First-principles data

crystal, space group, case, method, result
monoclinic Sn₂Au₅Cu₅, "P2, No. 3", under 7.5 GPa pressure, DFT-HSE06, calculated band gap 0.00 eV
tetragonal AuCs₂H₅, "I4mm, No. 107", ε_biax = -1% in the (001) plane, optB88-vdW, volume 22.0 Å³ per atom
cubic FeMg₂H₆, "Fm3̄m, No. 225", under +4.5% shear between [110] and [001], MACE-MPA-0 (machine-learned potential), energy relative to the unstrained cell 2.890 meV/atom; shear stress 2.867 GPa
tetragonal CuAg₃Co₃Ir, "P4̄m2, No. 115", -, LAK, magnetic moment 0.85 μB per atom
tetragonal SnAg₂MgSe₄, "I4̄2m, No. 121", ε_biax = +1.5% in the (110) plane, vdW-DF2, volume 31.0 Å³ per atom
HT-CuCN, -, using the AgCN cell parameters, r²SCAN+rVV10, electron effective mass 0.70 electron masses
orthorhombic AgCuSc₂Te₄, "Ima2, No. 46", -, DFT-r2SCAN, formation energy -0.91 eV per atom
Cu2GaAlS4, I-4, -, DFT-PBEsol, hole mass (harmonic mean over directions) 0.501 m_e